At the r²SCAN+U+rVV10 level, C18H30Ni2O24Zn in #5 shows a main component Vzz of the EFG tensor at Zn of 3.34 ×10²¹ V/m², an asymmetry parameter η of the Zn EFG tensor of 0.40, a modulus of the zinc nuclear quadrupole coupling e²Qq/h of 9.84 MHz, a highest nuclear quadrupole resonance frequency of zinc of 2.86 MHz, a main component Vzz of the EFG tensor at Ni of -2.17 ×10²¹ V/m² and an asymmetry parameter η of the Ni EFG tensor of 0.42.